{"formula": "bare bixbyite Y2O3(111)", "case": "O atom (in C5HF6O2; bonded to C, and to 2 Y of the surface) of reacted hexafluoroacetylacetone (enol) (split into C5HF6O2 (on Y) and H (on O)), coverage 0.52 per nm²", "xc": "r²SCAN+rVV10", "remark": "other products may be lower", "internuclear distance of the oxygen-carbon bond [angstrom]": 1.26, "shortest O–Y bond length to the surface [angstrom]": 2.55, "length of the longest bond from oxygen to surface yttrium [angstrom]": 2.71, "height h above the top non-H atom of the adsorbate-free slab [angstrom]": 0.6}
{"formula": "clean m-HfO2(-111)", "case": "O atom (in C4H9O; bonded to C, and to Hf of the surface) of reacted tBuOH (split into C4H9O (on Hf) and H (on O)), areal coverage of 0.76 per square nanometer", "xc": "r²SCAN+rVV10", "remark": "other products may be lower", "internuclear distance of the oxygen-carbon bond [angstrom]": 1.41, "O–Hf bond length to the surface [angstrom]": 1.95, "height h above the top non-H atom of the adsorbate-free slab [angstrom]": 0.7}
{"formula": "TiO2(001) (anatase, hydroxylated, terminal OH at 4.7 nm⁻²)", "case": "O atom (in C2H3O2; bonded to C, and to Ti of the surface) of the adsorbed product of the step OH* + AcOH → OAc* + H2O, areal coverage of 0.78 per square nanometer", "xc": "r²SCAN+rVV10", "remark": "the real surface's full reconstruction is left out; the product may have lower forms", "internuclear distance of the oxygen-carbon bond [angstrom]": 1.31, "O–Ti bond length to the surface [angstrom]": 1.86, "height h above the top non-H atom of the adsorbate-free slab [angstrom]": 0.0}
{"formula": "(0001)-oriented crystalline SiO2 (α-quartz) with 9.7 geminal surface hydroxyls per nm²", "case": "O atom (in a molecule with no bond to the surface; bonded to C; accepting 2 H bonds from O) of intact adsorbed acetic acid, areal coverage of 0.70 per square nanometer", "xc": "r²SCAN+rVV10", "internuclear distance of the oxygen-carbon bond [angstrom]": 1.23, "shortest H···acceptor distance among hydrogen bonds accepted from O [angstrom]": 1.70, "height h above the top non-H atom of the adsorbate-free slab [angstrom]": 1.4}
{"formula": "bare Co(0001)", "case": "O atom (bonded to C, and to 3 Co of the surface) of intact adsorbed CF3COOH, coverage 1.19 per nm²", "xc": "r²SCAN+rVV10", "internuclear distance of the oxygen-carbon bond [angstrom]": 1.38, "shortest O–Co bond length to the surface [angstrom]": 1.99, "length of the longest bond from oxygen to surface cobalt [angstrom]": 2.23, "height h above the top non-H atom of the adsorbate-free slab [angstrom]": 1.5}
{"formula": "pristine Cu(111)", "case": "O atom (bonded to C and Hf; one of 2 alike) of intact adsorbed Hf(OtBu)4, areal coverage of 0.67 per square nanometer", "xc": "r²SCAN+rVV10", "internuclear distance of the oxygen-carbon bond [angstrom]": 1.42, "internuclear distance of the oxygen-hafnium bond [angstrom]": 1.91, "height h above the top non-H atom of the adsorbate-free slab [angstrom]": 3.7}
{"formula": "clean Ge(100)-p(2×2) surface with asymmetric dimers", "case": "O atom (in C5O5W; bonded to C; 1.7 Å above the adsorbate-free surface's top heavy atom; one of 4 alike) of reacted W(CO)6 (split into C5O5W (on Ge) and CO (on Ge)), areal coverage of 0.78 per square nanometer", "xc": "r²SCAN+rVV10", "remark": "other products may be lower", "internuclear distance of the oxygen-carbon bond [angstrom]": 1.15}
{"formula": "C", "sg": "Fd-3m, No. 227", "case": "oxygen substitutional complexed with a tin substitutional (O(C)–Sn(C)), charge state -2, C1 symmetry, close to Cs", "xc": "RPBE at r²SCAN's lattice", "bond length r(O–C) in the defect centre [angstrom]": 1.273}
{"formula": "amorphous Al2O3 with 7.2 OH groups/nm²", "case": "O atom (in a molecule with no bond to the surface; bonded to C; one of 3 alike) of intact adsorbed tricarbonyl(1,3-cyclohexadiene)ruthenium, areal coverage of 0.90 per square nanometer", "xc": "r²SCAN+rVV10", "remark": "one small patch, and a learned potential made the glass; the surface is metastable, as it has a lower form", "internuclear distance of the oxygen-carbon bond [angstrom]": 1.15, "height h above the top non-H atom of the adsorbate-free slab [angstrom]": 0.2}
{"formula": "hydroxylated rutile SnO2(110), with 4.7 terminal OH and 4.7 bridging OH per nm²", "case": "O atom (in C2F3O2; bonded to C, and to Sn of the surface) of the adsorbed product of the step OH* + CF3COOH → O2CCF3* + H2O, coverage 0.78 per nm²", "xc": "r²SCAN+rVV10", "remark": "the product may have lower forms", "internuclear distance of the oxygen-carbon bond [angstrom]": 1.28, "O–Sn bond length to the surface [angstrom]": 2.08, "height h above the top non-H atom of the adsorbate-free slab [angstrom]": 0.1}
{"formula": "pristine Pt(111)", "case": "O atom (in C5MoO5; bonded to C and Mo) of reacted Mo(CO)6 (split into C5MoO5 (on Pt) and CO (on Pt)), areal coverage of 0.94 per square nanometer", "xc": "r²SCAN+rVV10", "remark": "other products may be lower", "internuclear distance of the oxygen-carbon bond [angstrom]": 1.23, "internuclear distance of the oxygen-molybdenum bond [angstrom]": 2.36, "height h above the top non-H atom of the adsorbate-free slab [angstrom]": 2.5}
{"formula": "bare AlN(10-10)", "case": "O atom (in C5H2F5O2; bonded to C, and to Al of the surface; accepting an H bond from O) of reacted hexafluoroacetylacetone (enol) (split into C5H2F5O2 (on Al and N) and F (on Al)), coverage 1.08 per nm²", "xc": "r²SCAN+rVV10", "remark": "other products may be lower", "internuclear distance of the oxygen-carbon bond [angstrom]": 1.42, "O–Al bond length to the surface [angstrom]": 1.83, "length of the hydrogen bond accepted from oxygen, measured between H and the acceptor [angstrom]": 1.66, "height h above the top non-H atom of the adsorbate-free slab [angstrom]": 1.7}
{"formula": "amorphous InGaZnO4 with 6.9 OH per nm²", "case": "O atom (in C3H7AlO; bonded to C and Al, and to Ga of the surface) of the adsorbed product of the step O-H* + O-AlMe(OiPr)* → (O)2Al(OiPr)* + CH4 (earlier: AlMe2(OiPr) monomer binds at O-H and loses Me as CH4), coverage 0.86 per nm²", "xc": "r²SCAN+rVV10", "remark": "one small patch, and a learned potential made the glass; the surface is metastable, as it has a lower form; the product may have lower forms", "internuclear distance of the oxygen-carbon bond [angstrom]": 1.45, "internuclear distance of the oxygen-aluminum bond [angstrom]": 1.81, "O–Ga bond length to the surface [angstrom]": 2.00, "height h above the top non-H atom of the adsorbate-free slab [angstrom]": 0.6}